Computed values

Pb3Zn2Te5 [I-4m2], on the lattice of Hg3Zn2Te5
functional: r²SCAN+rVV10
remark: doubtful: the gap is so narrow that the bands may be crossed or inverted
calculated smallest direct gap: 0.088 eV